{"formula": "AlNaSiSe4", "sg": "I-4", "case": "on the lattice of AgAlSiSe4", "xc": "v2-sregTM", "mean electron mass [electron masses]": 0.72}
{"formula": "In3Sc4N7", "sg": "I4/mmm", "case": "-1% biaxial strain in the (001) plane", "xc": "r2SCAN", "mean electron mass [electron masses]": 0.33}
{"formula": "C5FeO5", "sg": "C2/c", "case": "at 6 GPa", "xc": "HLE17", "mean electron mass [electron masses]": 3.79}
{"formula": "Al2SeS", "sg": "P2/m", "xc": "AM05", "mean electron mass [electron masses]": 1.11}